First-principles data

We ran PBE on the (110) surface of TiCoCuAl (space group P4mm) (9.9 Å film) and found that its electron work function is 4.26 eV.
When the (010) surface of Nb2As3P (space group Cm) (5.0 Å film) is calculated with rev-vdW-DF2, the electron work function is 4.49 eV.
When an atomically thin sheet of monoclinic HfZrSe<sub>2</sub>Te<sub>2</sub> (space group P2/m, no. 10) (layer count 2) is calculated with rVV10, the electron work function is 5.11 eV.
When an orthorhombic CoNiSi<sub>2</sub>(010) slab (space group Pmc2<sub>1</sub>, no. 26) (5.7 Å thick film) is calculated with r²SCAN, the electron work function is 4.32 eV.